DFT results

compound; symmetry; case; method; remark; result
As1 La2 Se1; Fmmm; -; LDA; doubtful: it includes the strain energy of another functional's geometry; enthalpy of formation -1.82 eV atom⁻¹
Fe1 O6 Ru1 Sr1; P-31c; -; HSE06; -; electron effective mass m* 3.05 m0
O2 P1; Im-3; -; rev-vdW-DF2; -; "E_onset (α = 10 μm⁻¹) 3.880 eV; reflectance at 589 nm 11.96 %; n at 589 nm 2.057; extinction coefficient κ (λ = 589 nm) 0.000; n at 193 nm 1.848; extinction coefficient κ (λ = 193 nm) 0.373"
BaSrSc4O8; P-31m; -; SG4; -; electron effective mass m* 0.45 m0
Ag2 Sb4 Sr3 Zn2; P-3m1; -; r2SCAN; -; "crystal density 5.860 g/cm^3; mean distance to the closest neighbouring atom 2.921 angstrom; lattice parameter a 4.689 angstrom; c lattice constant 16.32 angstrom; first-shell ⟨d⟩ at the Sb site 2.750 angstrom"
Ca1 Cr2 O8 Sr1; I-4m2; -; LAK; -; calculated band gap 2.48 eV
B2 Fe2 Mg1; I4/mmm; -; PBEsol; not the ground state; min. optical phonon freq. at Γ (imag. as negative) 245.4 1/cm
Ag3 V1; I4/mmm; -; r2SCAN; "not the ground state; doubtful"; c lattice constant 8.194 angstrom
Cr1 Pt3; I4/mmm; -; SevenNet-l3i5 (machine-learned potential); -; compression modulus 233 GPa
Hg1 Se1 Te1 Zn1; P1; P1 order with 58% unlike pairs; r2SCAN; -; electron effective mass m* 0.04 m0
Ca2 Cd1 Sn1; Fm-3m; -; PET-MAD-S 1.6 (machine-learned potential); -; volume per atom 27.6 Å³ per atom
cubic perovskite SrNbO3; -; +2% biaxial strain in the (001) plane, other dimensions held; r2SCAN; -; "mean distance to the closest neighbouring atom 2.209 angstrom; minimum first-shell distance around O 2.019 angstrom; largest O–ligand distance in the first coordination shell 2.060 angstrom"